Calculations on the reaction Rh(acac)(cod)* → Rh(CH3C(O)CHC(CH2)O)(cod)* + H* on Rh(211) precovered with 7.3 CO per nm² (1.78 nm² cell, acac: acetylacetonate, cod: 1,5-cyclooctadiene) with harmonic transition-state theory on RPBE//rev-vdW-DF2 (remark: the barrier may be too high, as the path starts above the reactants' lowest state; may be too fast, as any rise to the separated fragments isn't counted; the reactant is unbound in this method, so this means little) yield a log10 of the forward rate constant in s⁻¹ (200 °C) of -1.8, a log10 of the forward rate constant in s⁻¹ (300 °C) of 0.6 and a log10 of the forward rate constant in s⁻¹ (400 °C) of 2.3.
With harmonic transition-state theory on r2SCAN+rVV10//rev-vdW-DF2, we obtain for Al(CH3)2Cl* → Al(CH3)Cl* + CH3* on D0₂₃ ZrAl3(110) (Al-terminated) (remark: the same calculation in rev-vdW-DF2 missed its lab check on barriers; no saddle, as the path falls straight to the products) a log10 of the forward rate constant in s⁻¹ (200 °C) of 13.0, a log10 of the forward rate constant in s⁻¹ (300 °C) of 13.1, a log10 of the forward rate constant in s⁻¹ (400 °C) of 13.0, a log10 of the backward rate constant in s⁻¹ (300 °C, per site at unit coverages) of 12.3 and a log10 of the reaction probability per collision from the gas (300 °C) of 0.0.
With harmonic transition-state theory on optB88-vdW//rev-vdW-DF2, we obtain for loss of the Cp ligand from surface-bound AlCpCl2, with AlCl2 and Cp both left adsorbed, on Al/Ru-terminated RuAl(110) (remark: the same calculation in rev-vdW-DF2 missed its lab check on barriers; an adsorbate's ring lies on the surface, and has nearly left its metal) a log10 of the forward rate constant in s⁻¹ (200 °C) of 8.8, a log10 of the forward rate constant in s⁻¹ (300 °C) of 9.7 and a log10 of the forward rate constant in s⁻¹ (400 °C) of 10.3.
Calculations on CH3CH2I(ads) → CH3CHI(ads) + H(ads) on Ir(111) at an I precoverage of 4.8 nm⁻² (in-plane cell area 1.03 nm²) with harmonic transition-state theory on rev-vdW-DF2 (remark: this method missed its lab check on clean surfaces' barriers) yield a log10 of the forward rate constant in s⁻¹ (200 °C) of 2.7, a log10 of the forward rate constant in s⁻¹ (300 °C) of 4.3, a log10 of the forward rate constant in s⁻¹ (400 °C) of 5.4 and a log10 of the reaction probability per collision from the gas (300 °C, if the layer doesn't block it) of -7.6.
Calculations on the reaction Co(CH2CHCH2)(CO)3* → Co(CO)3* + CH2CHCH2* on Co/Si-terminated CoSi(100) precovered with 2.6 N(CH3)2 per nm² (1.56 nm² cell) with harmonic transition-state theory on optB88-vdW//rev-vdW-DF2 (remark: the same calculation in rev-vdW-DF2 missed its lab check on clean surfaces' barriers; an adsorbed state may be short-lived; the path may rise further; only an estimate, as no saddle converged; may be too fast, as any rise to the separated fragments isn't counted; further bonds break past the saddle) yield a log10 of the forward rate constant in s⁻¹ (200 °C) of 8.6, a log10 of the forward rate constant in s⁻¹ (300 °C) of 9.5 and a log10 of the forward rate constant in s⁻¹ (400 °C) of 10.1.
Calculations on the reaction H2* → 2 H* on Ru(10-15) precovered with 1.8 dmpd per nm² (1.69 nm² cell, dmpd: 2,4-dimethylpentadienyl) with harmonic transition-state theory on RPBE//rev-vdW-DF2 (remark: an adsorbed state may be short-lived; it may split as it lands) yield a log10 of the forward rate constant in s⁻¹ (200 °C) of 13.0, a log10 of the forward rate constant in s⁻¹ (300 °C) of 13.0 and a log10 of the forward rate constant in s⁻¹ (400 °C) of 13.0.
Calculations on the reaction Cu(CH3N(CH3)CH2C(CH3)O)* → Cu* + CH3N(CH3)CH2C(CH3)O* on Al/Cu-terminated θ-CuAl2(101) with harmonic transition-state theory on RPBE//rev-vdW-DF2 (remark: the saddle has no imaginary mode on a rigid slab; the barrier may be too low, as DFT didn't follow the whole path; an earlier saddle may be higher) yield a log10 of the forward rate constant in s⁻¹ (200 °C) of 7.5, a log10 of the forward rate constant in s⁻¹ (300 °C) of 8.4, a log10 of the forward rate constant in s⁻¹ (400 °C) of 9.0 and a log10 of the backward rate constant in s⁻¹ (300 °C, per site at unit coverages) of 6.4.
Calculations on the reaction Pt(CH3)2(CO)2* → Pt(CH3)(CO)2* + CH3* on Si-terminated PtSi(011) (axes b < a < c) precovered with 2.5 H per nm² (in-plane cell area 1.58 nm²) with harmonic transition-state theory on RPBE//rev-vdW-DF2 (remark: it may split as it lands; may be too fast, as any rise to the separated fragments isn't counted) yield a log10 of the forward rate constant in s⁻¹ (200 °C) of 8.4, a log10 of the forward rate constant in s⁻¹ (300 °C) of 9.1 and a log10 of the forward rate constant in s⁻¹ (400 °C) of 9.5.
With harmonic transition-state theory on optB88-vdW//rev-vdW-DF2, we obtain for the surface step Ti(CH3)Cl3* + AlH2* → Ti(CH3)Cl2* + AlH2Cl* on the aluminum-terminated (110) face of Al3Ti (remark: the same calculation in rev-vdW-DF2 missed its lab check on barriers) a log10 of the forward rate constant in s⁻¹ (200 °C, per site at unit coverages) of 8.9, a log10 of the forward rate constant in s⁻¹ (300 °C, per site at unit coverages) of 9.6, a log10 of the forward rate constant in s⁻¹ (400 °C, per site at unit coverages) of 10.1 and a log10 of the backward rate constant in s⁻¹ (300 °C, per site at unit coverages) of 10.0.
Calculations on the reaction CH2C(CH2)NC* → CH2CCH2* + CN* on Ni-terminated δ-Ni2Si(100) (axes b < a < c) precovered with 8.6 SiCl per nm² (1.05 nm² cell) with harmonic transition-state theory on rev-vdW-DF2 (remark: this method missed its lab check on clean surfaces' barriers; the layer has a lower arrangement that the search missed; the layer rearranges into a higher form than its reference, and a lower one may exist) yield a log10 of the forward rate constant in s⁻¹ (200 °C) of -3.8, a log10 of the forward rate constant in s⁻¹ (300 °C) of -1.2 and a log10 of the forward rate constant in s⁻¹ (400 °C) of 0.6.
With harmonic transition-state theory on rev-vdW-DF2, we obtain for the reaction Al(CH3)2Cl* → Al(CH3)Cl* + CH3* on Al-terminated NiAl(100) (remark: this method missed its lab check on barriers; it probably has a faster way to split) a log10 of the forward rate constant in s⁻¹ (200 °C) of 12.4, a log10 of the forward rate constant in s⁻¹ (300 °C) of 12.4, a log10 of the forward rate constant in s⁻¹ (400 °C) of 12.3, a log10 of the backward rate constant in s⁻¹ (300 °C, per site at unit coverages) of 7.5 and a log10 of the reaction probability per collision from the gas (300 °C) of 0.0.
Calculations on SiH3Cl* dissociation to SiH3* + Cl* on the Ru/Si termination of CsCl-type RuSi(110), Cl-precovered at 7.2 nm⁻² (in-plane cell area 0.97 nm²) with harmonic transition-state theory on rev-vdW-DF2 (remark: this method missed its lab check on clean surfaces' barriers; the layer rearranges into a higher form than its reference, and a lower one may exist; the saddle has no imaginary mode on a rigid slab; the surface itself rearranges) yield a log10 of the forward rate constant in s⁻¹ (200 °C) of 2.7, a log10 of the forward rate constant in s⁻¹ (300 °C) of 4.4 and a log10 of the forward rate constant in s⁻¹ (400 °C) of 5.6.
Calculations on HI* dissociation into H* and I* on F-precovered, Si-terminated tetragonal WSi2(112) (14.5 F/nm²) (in-plane cell area 1.24 nm²) with harmonic transition-state theory on r2SCAN+rVV10//rev-vdW-DF2 (remark: the same calculation in rev-vdW-DF2 missed its lab check on clean surfaces' barriers; the surface itself rearranges; the layer rearranges into a lower form than its reference; the layer has a lower arrangement that the search missed; counts from the reactant's rearranged layer; the top may be too high, as its layer is in a higher form than the reactant's; may include a further rebuilding of the surface) yield a log10 of the forward rate constant in s⁻¹ (200 °C) of 7.1, a log10 of the forward rate constant in s⁻¹ (300 °C) of 7.9 and a log10 of the forward rate constant in s⁻¹ (400 °C) of 8.4.
Calculations on Ni(CH2CHCH2)2* → Ni(CH2CHCH2)* + CH2CHCH2* on the (111) face of NiSi, Ni/Si-terminated, with 1.7 CH2CHCH2 nm⁻² preadsorbed (in-plane cell area 1.16 nm²) with harmonic transition-state theory on RPBE//rev-vdW-DF2 (remark: the layer rearranges into a higher form than its reference, and a lower one may exist; may be too fast, as any rise to the separated fragments isn't counted) yield a log10 of the forward rate constant in s⁻¹ (200 °C) of 11.9, a log10 of the forward rate constant in s⁻¹ (300 °C) of 12.1, a log10 of the forward rate constant in s⁻¹ (400 °C) of 12.3 and a log10 of the reaction probability per collision from the gas (300 °C, if the layer doesn't block it) of -4.1.
With harmonic transition-state theory on RPBE//rev-vdW-DF2, we obtain for the reaction SiH3CH3* → SiH2CH3* + H* on Si-terminated NiSi2(111) precovered with 5.2 CH2CHCH2 per nm² (in-plane cell area 1.15 nm²) (remark: the surface itself rearranges; the layer has a lower arrangement that the search missed; the search may have missed a lower arrangement of the layer; the reactant is unbound in this method, so this means little) a log10 of the forward rate constant in s⁻¹ (200 °C) of -12.0, a log10 of the forward rate constant in s⁻¹ (300 °C) of -8.1 and a log10 of the forward rate constant in s⁻¹ (400 °C) of -5.3.
Calculations on the reaction Co(CH3N(CH3)CH2CHN(CH3)CH3)Cl* → CoCl* + CH3N(CH3)CH2CHN(CH3)CH3* on Co(0001) with harmonic transition-state theory on rev-vdW-DF2 (remark: this method missed its lab check on barriers; an earlier saddle may be higher) yield a log10 of the forward rate constant in s⁻¹ (200 °C) of 5.3, a log10 of the forward rate constant in s⁻¹ (300 °C) of 6.7 and a log10 of the forward rate constant in s⁻¹ (400 °C) of 7.7.
Calculations on the reaction CH3C(CH2)(CH3)NH2* + O* → CH3C(CH)(CH3)NH2* + OH* on W(110) with harmonic transition-state theory on RPBE//rev-vdW-DF2 yield a log10 of the forward rate constant in s⁻¹ (200 °C, per site at unit coverages) of -0.7, a log10 of the forward rate constant in s⁻¹ (300 °C, per site at unit coverages) of 1.7, a log10 of the forward rate constant in s⁻¹ (400 °C, per site at unit coverages) of 3.4 and a log10 of the backward rate constant in s⁻¹ (300 °C, per site at unit coverages) of 7.3.
Calculations on the reaction AlH2(acac)* → AlH2* + acac* on Al/Cu-terminated η2-CuAl(001) (axes b < c < a) (acac: acetylacetonate) with harmonic transition-state theory on rev-vdW-DF2 (remark: this method missed its lab check on barriers; no saddle was found on the path) yield a log10 of the forward rate constant in s⁻¹ (200 °C) of 1.2, a log10 of the forward rate constant in s⁻¹ (300 °C) of 3.9, a log10 of the forward rate constant in s⁻¹ (400 °C) of 5.8, a log10 of the backward rate constant in s⁻¹ (300 °C, per site at unit coverages) of 9.7 and a log10 of the reaction probability per collision from the gas (300 °C) of 0.0.
With harmonic transition-state theory on rev-vdW-DF2, we obtain for the reaction Hf(NH3)(Cp)* → Hf(NH3)* + (Cp)* on Hf/N-terminated HfN(100) (remark: this method missed its lab check on barriers; only an estimate, as no saddle converged) a log10 of the forward rate constant in s⁻¹ (200 °C) of -6.4, a log10 of the forward rate constant in s⁻¹ (300 °C) of -2.9, a log10 of the forward rate constant in s⁻¹ (400 °C) of -0.5 and a log10 of the backward rate constant in s⁻¹ (300 °C, per site at unit coverages) of 2.9.
Calculations on the CHC(O)CHC(O)O* + O* → CC(O)CHC(O)O* + OH* step on the (111) surface of Pt with harmonic transition-state theory on r2SCAN+rVV10//rev-vdW-DF2 (remark: the same calculation in rev-vdW-DF2 missed its lab check on barriers) yield a log10 of the forward rate constant in s⁻¹ (200 °C, per site at unit coverages) of -2.6, a log10 of the forward rate constant in s⁻¹ (300 °C, per site at unit coverages) of 0.2, a log10 of the forward rate constant in s⁻¹ (400 °C, per site at unit coverages) of 2.1 and a log10 of the backward rate constant in s⁻¹ (300 °C, per site at unit coverages) of 0.3.
With harmonic transition-state theory on r2SCAN+rVV10//rev-vdW-DF2, we obtain for the reaction Al(CH3)3* → Al(CH3)2* + CH3* on Al/Ir-terminated IrAl(110) precovered with 7.8 CH3 per nm² (1.02 nm² cell) (remark: the same calculation in rev-vdW-DF2 missed its lab check on clean surfaces' barriers; an adsorbed state may be short-lived; the surface itself rearranges; the layer rearranges into a higher form than its reference, and a lower one may exist; getting through the layer probably has a higher barrier; no saddle was found on the path) a log10 of the forward rate constant in s⁻¹ (200 °C) of -6.9, a log10 of the forward rate constant in s⁻¹ (300 °C) of -3.9, a log10 of the forward rate constant in s⁻¹ (400 °C) of -1.9 and a log10 of the backward rate constant in s⁻¹ (300 °C, per site at unit coverages) of 5.1.
With harmonic transition-state theory on optB88-vdW//rev-vdW-DF2, we obtain for the formation of MoNBr* and HBr* from MoNBr2* and H* on the (001) facet of β-Mo2N terminated by both molybdenum and nitrogen (remark: the same calculation in rev-vdW-DF2 missed its lab check on barriers; no saddle, and the path may rise further) a log10 of the forward rate constant in s⁻¹ (200 °C, per site at unit coverages) of -11.7, a log10 of the forward rate constant in s⁻¹ (300 °C, per site at unit coverages) of -7.2, a log10 of the forward rate constant in s⁻¹ (400 °C, per site at unit coverages) of -4.1 and a log10 of the backward rate constant in s⁻¹ (300 °C, per site at unit coverages) of 7.4.
With harmonic transition-state theory on rev-vdW-DF2, we obtain for the reaction MoH2Cp2* + O* → MoH2(cyclo[CCHCHCHCH])(Cp)* + OH* on Mo(110) precovered with 6.8 O per nm² (in-plane cell area 1.75 nm²) (remark: this method missed its lab check on clean surfaces' barriers; an adsorbate's ring lies on the surface, and has nearly left its metal; may be too fast, as any rise to the separated fragments isn't counted) a log10 of the forward rate constant in s⁻¹ (200 °C, per site at unit coverages) of -2.6, a log10 of the forward rate constant in s⁻¹ (300 °C, per site at unit coverages) of 0.1 and a log10 of the forward rate constant in s⁻¹ (400 °C, per site at unit coverages) of 2.1.
Calculations on CHC* → CH* + C* on Si/Ti-terminated Ti5Si3(0001) with harmonic transition-state theory on RPBE//rev-vdW-DF2 (remark: the program warned about an electronic state) yield a log10 of the forward rate constant in s⁻¹ (200 °C) of -8.8, a log10 of the forward rate constant in s⁻¹ (300 °C) of -4.9 and a log10 of the forward rate constant in s⁻¹ (400 °C) of -2.1.
With harmonic transition-state theory on RPBE//rev-vdW-DF2, we obtain for the dissociation of adsorbed SiBrCl into adsorbed SiCl and Br on Mo/Si-terminated tetragonal MoSi2(110) a log10 of the forward rate constant in s⁻¹ (200 °C) of 11.6, a log10 of the forward rate constant in s⁻¹ (300 °C) of 11.7, a log10 of the forward rate constant in s⁻¹ (400 °C) of 11.8 and a log10 of the backward rate constant in s⁻¹ (300 °C, per site at unit coverages) of 7.9.
With harmonic transition-state theory on RPBE//rev-vdW-DF2, we obtain for the decomposition of chemisorbed or physisorbed SiH3CH2CHCH2 to surface-bound SiH2CH2CHCH2 and H on Co/Si-terminated CoSi2(110) (remark: it probably has a faster way to split; the saddle is mainly another motion than the bond's breaking) a log10 of the forward rate constant in s⁻¹ (200 °C) of 5.0, a log10 of the forward rate constant in s⁻¹ (300 °C) of 6.3, a log10 of the forward rate constant in s⁻¹ (400 °C) of 7.2, a log10 of the backward rate constant in s⁻¹ (300 °C, per site at unit coverages) of 3.8 and a log10 of the reaction probability per collision from the gas (300 °C) of -7.7.
With harmonic transition-state theory on RPBE//rev-vdW-DF2, we obtain for bond scission in adsorbed CH3CH(CH3)O yielding CH3CHCH3* + O* on the Si/Ti-terminated (131) plane of the C54 polymorph of TiSi2 (Miller indices for a < b < c) a log10 of the forward rate constant in s⁻¹ (200 °C) of -0.2, a log10 of the forward rate constant in s⁻¹ (300 °C) of 2.1, a log10 of the forward rate constant in s⁻¹ (400 °C) of 3.7 and a log10 of the backward rate constant in s⁻¹ (300 °C, per site at unit coverages) of -1.9.
With harmonic transition-state theory on RPBE//rev-vdW-DF2, we obtain for the elementary step RhCl3* → Cl* + RhCl2* on an Si-terminated MnP-type RhSi(011) slab (lattice setting b < a < c) carrying 12.6 preadsorbed Si per nm² (in-plane cell area 1.58 nm²) (remark: the surface itself rearranges; the layer rearranges into a higher form than its reference, and a lower one may exist; it may split as it lands; the search may have missed a lower arrangement of the layer; only an estimate, as no saddle converged; may be too fast, as any rise to the separated fragments isn't counted) a log10 of the forward rate constant in s⁻¹ (200 °C) of 7.4, a log10 of the forward rate constant in s⁻¹ (300 °C) of 8.2 and a log10 of the forward rate constant in s⁻¹ (400 °C) of 8.8.
Calculations on SiH4* + I* → SiH3* + HI* at the Si-terminated (10-12) facet of NbSi2 with 5.2 I per nm² already preadsorbed (in-plane cell area 1.53 nm²) with harmonic transition-state theory on RPBE//rev-vdW-DF2 (remark: the layer rearranges into a higher form than its reference, and a lower one may exist; the barrier may be too high, as the path starts above the reactants' lowest state) yield a log10 of the forward rate constant in s⁻¹ (200 °C, per site at unit coverages) of -12.3, a log10 of the forward rate constant in s⁻¹ (300 °C, per site at unit coverages) of -7.9 and a log10 of the forward rate constant in s⁻¹ (400 °C, per site at unit coverages) of -4.8.
With harmonic transition-state theory on r2SCAN+rVV10//rev-vdW-DF2, we obtain for the reaction Al(CH3)2Cl* → Al(CH3)Cl* + CH3* on Al/Sc-terminated Al3Sc(111) precovered with 2.5 acac per nm² (2.03 nm² cell, acac: acetylacetonate) (remark: the same calculation in rev-vdW-DF2 missed its lab check on clean surfaces' barriers; the barrier may be too high, as the path starts above the reactants' lowest state; may be too fast, as any rise to the separated fragments isn't counted) a log10 of the forward rate constant in s⁻¹ (200 °C) of -0.1, a log10 of the forward rate constant in s⁻¹ (300 °C) of 2.1, a log10 of the forward rate constant in s⁻¹ (400 °C) of 3.7 and a log10 of the reaction probability per collision from the gas (300 °C, if the layer doesn't block it) of -5.4.
Calculations on the reaction Ta((CH3)3CN)(N(CH3)2)(NH2)* → Ta((CH3)3CN)(HN(CH3)2)(NH)* on N-terminated ε-TaN(10-11) with harmonic transition-state theory on RPBE//rev-vdW-DF2 yield a log10 of the forward rate constant in s⁻¹ (200 °C) of -2.2, a log10 of the forward rate constant in s⁻¹ (300 °C) of 0.4, a log10 of the forward rate constant in s⁻¹ (400 °C) of 2.3 and a log10 of the backward rate constant in s⁻¹ (300 °C) of 0.7.
Calculations on the reaction Zr(CH3)2Cp2* → Zr(CH2)(CH3)Cp2* + H* on Si-terminated ZrSi2(021) (axes c < a < b) with harmonic transition-state theory on RPBE//rev-vdW-DF2 yield a log10 of the forward rate constant in s⁻¹ (200 °C) of 4.0, a log10 of the forward rate constant in s⁻¹ (300 °C) of 5.4, a log10 of the forward rate constant in s⁻¹ (400 °C) of 6.5, a log10 of the backward rate constant in s⁻¹ (300 °C, per site at unit coverages) of -1.2 and a log10 of the reaction probability per collision from the gas (300 °C) of -14.4.